Simulation summary

| formula | symmetry | case | theory | remark | result |
|---|---|---|---|---|---|
| SnGe7Si2 | R3m | +2% biaxial strain in the (0001) plane, other dimensions held | PBE | - | ΔE vs. the undeformed cell 8.205 meV atom⁻¹; average in-plane stress (tensile positive) 2.763 GPa |
| Fe5Co4Pd | P4/mmm, tetragonal | +1% isotropic strain within the (001) plane | CHGNet 0.3.0 (machine-learned potential) | - | ΔE vs. the undeformed cell 0.362 meV atom⁻¹; average in-plane stress (tensile positive) 0.415 GPa |
| InGaP2 | P3m1 | +2% uniaxial strain along [0001] | PBEsol+D3(BJ) | - | ΔE vs. the undeformed cell 4.001 meV atom⁻¹; longitudinal stress in uniaxial tension (+) or compression (−) 2.892 GPa |
| TiNiSi4 | R-3m, rhombohedral | uniaxial [11-20] strain of -1% | MACE-MPA-0 (machine-learned potential) | - | ΔE vs. the undeformed cell 0.562 meV atom⁻¹; longitudinal stress in uniaxial tension (+) or compression (−) -1.207 GPa |
| W6Mo | R-3, rhombohedral | +4.5% isotropic strain within the (0001) plane | GFN1-xTB (tight binding) | - | ΔE vs. the undeformed cell 88.20 meV atom⁻¹; average in-plane stress (tensile positive) 15.82 GPa |
| A15 Cr3Ge | - | +1% isotropic strain within the (001) plane | PET-OMAD-S (machine-learned potential) | - | ΔE vs. the undeformed cell 3.361 meV atom⁻¹; average in-plane stress (tensile positive) 4.614 GPa |
| Ti2Si3C5 | R3m, rhombohedral | uniaxial [1-100] strain of +0.8% | SevenNet-l3i5+D3(BJ) (machine-learned potential) | - | ΔE vs. the undeformed cell 0.499 meV atom⁻¹; longitudinal stress in uniaxial tension (+) or compression (−) 1.798 GPa |
| Tl2SnTe3 | C2/m, monoclinic | +1.2% isotropic strain within the (001) plane | rev-vdW-DF2 | - | ΔE vs. the undeformed cell 1.320 meV atom⁻¹; average in-plane stress (tensile positive) 0.499 GPa |
| Sr3ZrHf2O9 | P4/mmm, tetragonal | +1.5% isotropic strain within the (001) plane | PET-MAD-S 1.6 (machine-learned potential) | - | ΔE vs. the undeformed cell 7.320 meV atom⁻¹; average in-plane stress (tensile positive) 5.427 GPa |
| Bi7As3 | Cm | -2% biaxial strain in the (010) plane | PBE | - | ΔE vs. the undeformed cell 5.457 meV atom⁻¹; average in-plane stress (tensile positive) -1.151 GPa |
| Fe2CoNiB4 | Pm, monoclinic | +2% isotropic strain within the (010) plane | PBEsol | doubtful | ΔE vs. the undeformed cell 7.334 meV atom⁻¹ |
| In2GaAlO6 | Cm, monoclinic | -2.4% isotropic strain within the (100) plane | r²SCAN | - | ΔE vs. the undeformed cell 9.292 meV atom⁻¹; average in-plane stress (tensile positive) -5.353 GPa |
| rock-salt AgCl | Fm-3m, cubic | -1% isotropic strain within the (111) plane | GFN1-xTB (tight binding) | - | ΔE vs. the undeformed cell 0.187 meV atom⁻¹; average in-plane stress (tensile positive) -0.142 GPa |
| NaLiAl2O4 | Pc, monoclinic | -2% isotropic strain within the (100) plane | MACE-MPA-0 (machine-learned potential) | - | ΔE vs. the undeformed cell 4.799 meV atom⁻¹; average in-plane stress (tensile positive) -3.458 GPa |
| ordered In0.75Ga0.25N | Pm, monoclinic | +1.5% isotropic strain within the (001) plane | LDA | - | ΔE vs. the undeformed cell 4.622 meV atom⁻¹; average in-plane stress (tensile positive) 3.846 GPa |
| berndtite (SnS2) | P-3m1, trigonal | uniaxial [1-100] strain of +2% | PBE+D3(BJ) | - | ΔE vs. the undeformed cell 3.037 meV atom⁻¹; longitudinal stress in uniaxial tension (+) or compression (−) 2.187 GPa |
| zeta-Nb2O5 | - | uniaxial [010] strain of -1% | CHGNet 0.3.0 (machine-learned potential) | - | ΔE vs. the undeformed cell 0.398 meV atom⁻¹; longitudinal stress in uniaxial tension (+) or compression (−) -0.958 GPa |
| EuZn2Ge2 | P4/nmm | +3% shear strain between [110] and [001] | CHGNet 0.3.0 (machine-learned potential) | - | ΔE vs. the undeformed cell 0.117 meV atom⁻¹; shear stress σs 0.190 GPa |
| Ba2TiSnO6 | Fm-3m | +1.6% biaxial strain in the (001) plane | PBEsol | - | ΔE vs. the undeformed cell 6.252 meV atom⁻¹; average in-plane stress (tensile positive) 4.842 GPa |
| AgTe3 | Im-3m, cubic | uniaxial ε_[111] = +1.5%, ε⊥ = 0 | MACE-MPA-0 (machine-learned potential) | - | ΔE vs. the undeformed cell 1.236 meV atom⁻¹; longitudinal stress in uniaxial tension (+) or compression (−) 0.903 GPa |
| IrCo | R-3m, rhombohedral | -2.4% isotropic strain within the (0001) plane | PET-OMat-S (machine-learned potential) | - | ΔE vs. the undeformed cell 24.35 meV atom⁻¹; average in-plane stress (tensile positive) -12.88 GPa |
| NiSi | Pmmn, orthorhombic | uniaxial [010] strain of +1% | PET-OMat-S (machine-learned potential) | - | ΔE vs. the undeformed cell 0.272 meV atom⁻¹; longitudinal stress in uniaxial tension (+) or compression (−) 0.914 GPa |
| Bi2AsSb3Se4Te5 | - | 2D form, uniaxial Δa/a0 = +2.4%, with a the shortest lattice vector | CHGNet 0.3.0 (machine-learned potential) | - | ΔE vs. the undeformed cell -0.460 meV atom⁻¹; uniaxial stress as force per unit width (positive for tension) 0.123 N/m |
| HfSnO4 | Cmmm, orthorhombic | -2.25% isotropic strain within the (001) plane | PBEsol | - | ΔE vs. the undeformed cell 14.48 meV atom⁻¹; average in-plane stress (tensile positive) -8.242 GPa |